periclase (MgO), chromium on the magnesium site (Cr_Mg), charge +1, spin 3/2, about Oh symmetry / DD-PBE0 on HSE06 geometries / integrated spin density summed over all Cr sites: 2.86 electrons / integrated spin density summed over all Mg sites: 0.01 electrons / integrated spin density summed over all O sites: 0.14 electrons